DFT results

Task: estimate the transition-state theory on optB88-vdW//r2SCAN+rVV10 (no better than guessing on published processes) result for the initial uptake of tricarbonyl(trimethylenemethane)ruthenium with no inhibitor on bare W(110) surface relative to amorphous SiO2 with 4.1 OH nm⁻² (precursor at 10 Pa) (remark: r2SCAN+rVV10 missed its lab check on sticking probabilities; first steps on ideal surfaces, not a film's selectivity; one patch of a glass that a learned potential made; the reference surface relaxed to a lower form; the slab has a lower form; this approach missed its lab check on selectivity; uptake on W(110) may be too high).
Answer: log10 of the W(110)/SiO2 uptake rate ratio at 150 °C 4.6